At the LDA level, a sheet of HfTaSe2Te2 (P2/m) (1 layer) (remark: doubtful: it includes the strain energy of another functional's geometry) shows a formation energy per atom of -0.73 eV per atom.
At the HSE06 level, a (110) slab of CuIn4Pd5 (P4/mmm) (6.8 Å film) (remark: doubtful: it includes the strain energy of another functional's geometry) shows a surface energy γ of 0.93 J/m².
According to PBEsol, a Se dopant on an As site in ordered ScAs0.25Sb0.75 (Cmmm) (1 in 4) has a substitution energy of -0.84 eV.
According to r2SCAN, HfZr3Ni6 (Cm) has an avg. distance from Zr to its 15 NNs of 2.972 Å and an avg. distance from Hf to its 15 NNs of 2.960 Å.
According to r2SCAN, a neutral vacant Mn site in MnPt2Sc (P4/mmm) (32-atom cell) has a mean radial shift ⟨Δr⟩ of the defect's first neighbours (negative if inward) of -0.034 Å and a maximum atomic displacement in the host lattice of 0.186 Å.
At the HSE03 level, BaCaMg2P2H2 (Imma) shows a calculated VBM–CBM gap of 1.89 eV.
At the HSE06 level, AlV7 (Cmmm) shows a density of states N(E) averaged over approximately E_F ± 0.4 eV of 0.859 states/eV per atom.
According to HSE06, a neutral S-on-Se antisite (site 1 of 2) in Cd4SSe2Te (R3m) (32-atom cell, from the pure elements) (remark: doubtful: it includes the strain energy of another functional's geometry) has a ΔE_f of 0.08 eV.
According to r2SCAN, a (110) surface slab of AuTiZn2 (about 9 Å thick, with Mg for the outermost Zn) has a density of states N(E) averaged over approximately E_F ± 0.2 eV of 0.549 states/eV per atom.
At the HSE06 level, a Cr dopant on a W site in Mo3N5TaW (P3m1) (1 in 4) (remark: doubtful) shows a substitution energy of -1.16 eV.
At the HSE06 level, CoRh2S2Se2 (Imma) (remark: doubtful: it includes the strain energy of another functional's geometry) shows an enthalpy of mixing ΔH_mix from the Fd-3m end members CoRh2S4 and CoRh2Se4 of 6.775 meV atom⁻¹.
At the r2SCAN level, a neutral P-on-As antisite in AsHfPZr (P-3m1) (32-atom cell, from the pure elements) shows a ΔE_f of -0.24 eV.
At the r²SCAN+SOC level, an In dopant on a Ge site (4-fold site) in GaGe3Ni4Sc2 (P-4m2) (1 in 12) shows a substitution energy of 0.97 eV.
According to MS1, a (111) slab of L12 Pd3Y (Pm-3m) (9.4 Å film) has a density of states N(E) averaged over approximately E_F ± 0.2 eV of 0.549 states/eV per atom.
At the v2-sregTM level, Se substituting for S in MgSc3S (Pm-3m) (12.5% Se) shows a density of states N(E) averaged over approximately E_F ± 0.4 eV of 0.871 states/eV per atom.
According to PBEsol, a (0001) film of Au2Ag3 (about 12 Å thick ({111} on the underlying cubic axes)) has a calculated VBM–CBM gap of 0.00 eV.